Calculated properties

UO2I (Cmcm) | r2SCAN+rVV10 | average Bader charge of U 2.73 e | average Bader charge of O -1.13 e | average Bader charge of I -0.48 e
ScMg4In5 (P4/mmm) | r2SCAN | average Bader charge of Sc 1.23 e | average Bader charge of Mg 1.44 e | average Bader charge of In -1.40 e